Simulation summary

crystal	space group	case	functional	remark	E_surf [J/m2]
HgZn2S2Se	R3m	(11-20) surface, 3.9 Å film	LDA	doubtful: it includes the strain energy of another functional's geometry	0.40
(0001) hexagonal Mn3Ni surface	P63/mmc, no. 194	3.9 Å thin film	LDA	doubtful: it includes the strain energy of another functional's geometry	3.23
(11-20) hexagonal AsCaPt surface	P-6m2, no. 187	4.2 Å thin film	LDA	doubtful: it includes the strain energy of another functional's geometry	1.04
(110) tetragonal CMoTi surface	I41md, no. 109	6.0 Å thin film	BEEF-vdW	doubtful: it includes the strain energy of another functional's geometry	2.80
(110) tetragonal Mo2Ta3W surface	P4/mmm, no. 123	6.8 Å thin film	r2SCAN	-	3.06
(11-20) trigonal BaLaP2Pd2 surface	P-3m1, no. 164	6.3 Å thin film	r2SCAN+SOC	doubtful: it includes the strain energy of another functional's geometry	1.14
(110) tetragonal Ir5MgW4 surface	P4/mmm, no. 123	5.9 Å thin film	vdW-DF2	doubtful: it includes the strain energy of another functional's geometry	2.65
(010) monoclinic GeN2OTi surface	Cc, no. 9	12.0 Å thin film	TM	doubtful: it includes the strain energy of another functional's geometry	1.46